Computed values

Crystal  System  Functional  Remark  Result
amorphous InGaZnO4 (cooled at 3 K/ps)  O atom (bonded to 2 In and 1 Ga; to 2 In, 1 Ga and 1 Zn without the defect; 3.36 Å from the defect) at an O vacancy (charge 0; the missing O was bonded to 1 In, 1 Ga and 1 Zn; nearest metals In at 1.7 Å, Zn at 2.0 Å, Ga at 2.1 Å, Zn at 2.8 Å and Ga at 3.1 Å)  HSE06 on r2SCAN geometries  such values missed their lab check; a learned potential made the glass; it may ionize in a larger cell  oxygen-17 quadrupolar coupling C_Q 4.45 MHz
a-In–Ga–Zn–O with cation ratio In:Ga:Zn = 2:1:1  O atom (bonded to 3 In and 1 Zn; 3.13 Å from the defect) at interstitial H (charge -1; as H on metal; nearest metals Zn at 1.7 Å, In at 2.0 Å, Ga at 2.7 Å, In at 3.2 Å and In at 3.3 Å)  r2SCAN meta-GGA  such values missed their lab check; a learned potential made the glass; usually not the lowest form at this charge  oxygen-17 quadrupolar coupling C_Q 1.77 MHz; ηQ 0.80
amorphous In-Ga-Zn oxide (In:Ga:Zn = 5:1:3)  O atom (neighbours Zn at 2.01 Å (which has 4 O), In at 2.11 Å (5 O), In at 2.17 Å (7 O), In at 2.30 Å (6 O); 2.51 Å from the defect) at an O vacancy (charge +2; the missing O was bonded to 2 In and 1 Zn; nearest metals Zn at 2.0 Å, In at 2.4 Å, In at 2.5 Å, In at 3.4 Å and In at 3.5 Å)  HSE06 on r2SCAN geometries  such values missed their lab check; a learned potential made the glass; the sign means little, as η is near 1  oxygen-17 quadrupolar coupling C_Q 2.32 MHz; ηQ 0.99
amorphous In-Ga-Zn oxide (In:Ga:Zn = 4:1:1)  O atom (bonded to 3 In; to 4 In without the defect; 3.24 Å from the defect) at an O vacancy holding two H (charge +2; as one H on metal and a hydroxyl; the missing O was bonded to 3 In and 1 Ga; nearest metals In at 2.2 Å, In at 2.2 Å, In at 2.3 Å, Ga at 2.4 Å and In at 3.1 Å)  r2SCAN meta-GGA  such values missed their lab check; a learned potential made the glass  oxygen-17 quadrupolar coupling C_Q 3.68 MHz; ηQ 0.27
a-In–Ga–Zn–O with cation ratio In:Ga:Zn = 2:1:3  O atom (bonded to 3 In and 1 Zn; 3.22 Å from the defect) at an O vacancy (charge 0; the missing O was bonded to 1 In and 2 Zn; nearest metals In at 1.2 Å, Zn at 2.3 Å, Zn at 2.4 Å, In at 3.0 Å and Zn at 3.1 Å)  HSE06 on r2SCAN geometries  such values missed their lab check; a learned potential made the glass; includes a lasting rearrangement of the glass  oxygen-17 quadrupolar coupling C_Q 2.90 MHz
amorphous In-Ga-O with In:Ga = 3:1  O atom (bonded to 2 In and 1 Ga; 3.39 Å from the defect) at interstitial H (charge +1; as a hydroxyl; nearest metals In at 2.5 Å, In at 2.7 Å, In at 2.7 Å, In at 2.9 Å and In at 3.0 Å)  HSE06 on r2SCAN geometries  such values missed their lab check; a learned potential made the glass; includes a lasting rearrangement of the glass  oxygen-17 quadrupolar coupling C_Q 5.74 MHz
a-In–Ga–Zn–O with cation ratio In:Ga:Zn = 1:4:1  O atom (bonded to 1 In and 2 Ga at 1.86 to 2.23 Å), non-defective cell, melt-quench realization 1  LAK on r2SCAN geometries  such values missed their lab check; a learned potential made the glass; the sign means little, as η is near 1  oxygen-17 quadrupolar coupling C_Q -2.02 MHz
amorphous In-Zn-O with In:Zn = 1:3  O atom (bonded to 1 In and 3 Zn at 1.94 to 2.19 Å), non-defective cell, melt-quench realization 3  r2SCAN meta-GGA  such values missed their lab check; a learned potential made the glass; the sign means little, as η is near 1  oxygen-17 quadrupolar coupling C_Q -1.07 MHz; ηQ 0.98
amorphous In-Ga-Zn oxide (In:Ga:Zn = 1:3:2)  O atom (bonded to 3 Ga; 3.62 Å from the defect) at interstitial H (charge +1; as a hydroxyl; nearest metals Ga at 2.3 Å, Zn at 2.4 Å, Zn at 2.7 Å, Zn at 2.7 Å and Ga at 3.2 Å)  HSE06 on r2SCAN geometries  such values missed their lab check; a learned potential made the glass; the sign means little, as η is near 1  oxygen-17 quadrupolar coupling C_Q -3.57 MHz
a-In–Ga–Zn–O with cation ratio In:Ga:Zn = 5:1:6  O atom (bonded to 2 In and 2 Zn at 2.01 to 2.22 Å), non-defective cell, melt-quench realization 1  HSE06 on r2SCAN geometries  such values missed their lab check; a learned potential made the glass  oxygen-17 quadrupolar coupling C_Q 2.00 MHz
amorphous In-Ga oxide (In:Ga = 1:1)  O atom (bonded to 1 In and 2 Ga; 2.85 Å from the defect) at interstitial H (charge -1; as H on metal; nearest metals In at 1.8 Å, Ga at 2.7 Å, In at 2.8 Å, Ga at 2.9 Å and Ga at 3.1 Å)  r2SCAN meta-GGA  such values missed their lab check; a learned potential made the glass; usually not the lowest form at this charge  oxygen-17 quadrupolar coupling C_Q 4.79 MHz; ηQ 0.57
amorphous In-Ga-Zn oxide (In:Ga:Zn = 3:2:1)  O atom (bonded to 3 In at 2.06 to 2.11 Å), defect-free, quenched sample 2  LAK on r2SCAN geometries  such values missed their lab check; a learned potential made the glass  oxygen-17 quadrupolar coupling C_Q 4.51 MHz